- Zr2VN2 (space group C2/m), (110) surface, 4.1 Å film: DFT-PBEsol surface energy 2.70 J m⁻²
- Cu9 Mg2 Y1 (space group C2/m, No. 12), neutral Cu antisite on the Mg site, 36 atoms per supercell: HSE12 near-Fermi-level density of states (DOS, window half-width ≈ 0.4 eV) 0.292 states/eV per atom
- Ga2 S2 Se1 (space group I4_1md, No. 109), Ga-site Hg, 1 out of 12: DFT-r2SCAN substitution energy 2.57 eV
- Al1 Ba1 F1 O4 Sr2 (space group I4/mcm, No. 140), Sr-site Ca, 1 out of 8: r2SCAN+D3(BJ)-ATM calculated widest gap in the density of states around E_F 5.212 eV, calculated energy gap between occupied and unoccupied states 5.212 eV